First-principles data

1. amorphous InGaZnO4 (cooled at 3 K/ps), O atom (neighbours Ga at 1.97 Å (which has 3 O), In at 2.20 Å (5 O), In at 2.23 Å (4 O), In at 2.37 Å (6 O); 2.64 Å from the defect) at an O vacancy (charge +1; the missing O was bonded to 1 In, 1 Ga and 2 Zn; nearest metals Ga at 1.8 Å, Zn at 1.9 Å, In at 2.5 Å, Zn at 2.8 Å and Ga at 3.6 Å): HSE06 on r2SCAN geometries (remark: a learned potential made the glass; it may ionize in a larger cell; this form is never the stable one in HSE06) spin-up minus spin-down s-electron count in the atomic PAW sphere 0.011 electrons, np↑ − np↓ within the atomic PAW sphere 0.041 electrons